Computed values

the reaction Mo(N(CH3)2)4* → Mo(CH3NCH2)(N(CH3)2)3* + H* on Mo(110) precovered with 4.6 O per nm², 1.75 nm² cell by optB88-vdW//rev-vdW-DF2 (remark: the same calculation in rev-vdW-DF2 missed its lab check on clean surfaces' barriers) => forward activation barrier from the adsorbed reactant 0.53 eV, apparent activation barrier, referenced to the gas-phase reactant -3.06 eV, coverage-induced shift of the transition-state energy from its clean-surface value, both relative to the gas phase 0.47 eV
detachment of acac from SiH in SiHOC(CH3)(CHC(CH3)(O))* on Ru(10-15), with both fragments remaining adsorbed, acac: acetylacetonate by r2SCAN+rVV10//rev-vdW-DF2 (remark: the same calculation in rev-vdW-DF2 missed its lab check; a bond is so stretched that an adsorbate may be little more than its pieces; the saddle has no imaginary mode on a rigid slab; a lower path, on which other bonds change too, may exist; the barrier may be far too high, as the path may not begin at the reactant's lowest pose; the saddle is mainly another motion than the bond's breaking) => forward activation barrier from the adsorbed reactant 1.37 eV